Computed values

Calculations on PtHfSi [F-43m] with GW (G₀W₀@PBE) yield a calculated bandgap energy of 1.71 eV.

With PBE0@PBE, we obtain for a sheet of TlTeCl a calculated bandgap energy of 2.34 eV.

Calculations on In2NBr [P-6m2] with HSE yield a calculated bandgap energy of 0.00 eV.

With GGA-PBEsol, we obtain for WNb2HfN4 [Pmm2] ((001) biaxial strain, ε = +1.5%) a calculated bandgap energy of 0.00 eV.

With PBEsol0, we obtain for Ag8O3S [P-42m] a calculated bandgap energy of 2.12 eV.

With r²SCAN, we obtain for Hf3Si3N8 [Imm2] a calculated bandgap energy of 1.68 eV.

With HSE, we obtain for an ultrathin sheet of SnHfS2Se2 (uniaxial ΔL/L0 = -2% along the in-plane direction orthogonal to a shortest lattice vector) a calculated bandgap energy of 0.54 eV.

Calculations on ordered CoGe0.25Si0.75 [R3] (shear strain of +3.38% between the [11-20] and [0001] directions) with GGA-PBE yield a calculated bandgap energy of 0.00 eV.